* MgZnO2 (Pmc21) with W on 6.25% of the Zn sites (1.3×10²¹ cm⁻³), ordered alloy, periodic array of neutral dopants, at the undoped r2SCAN lattice, site symmetry 1, no spin-orbit coupling: HSE06 on r2SCAN geometries (remark: not checked against measurements; another form is close in energy, and other methods may prefer it) theoretical impurity-band centre of the third-lowest majority-spin in-gap band, measured from the valence-band maximum 2.74 eV, theoretical bottom of the third-lowest majority-spin impurity band in the gap (above the valence band edge) 2.73 eV, theoretical top of the third-lowest majority-spin impurity band in the gap (above the valence band edge) 2.75 eV, filling of the third-lowest majority-spin impurity band in the gap 100 %, share on W of the third-lowest majority-spin impurity band in the gap 69 %, share on W's neighbors of the third-lowest majority-spin impurity band in the gap 17 %